rhombohedral AsSbSe2Te [R3m]; GLLB-SC (remark: doubtful: the k-points may have missed a band edge, or a crossing of bands); harmonic average of the effective mass of holes over crystal directions: 0.116 m_0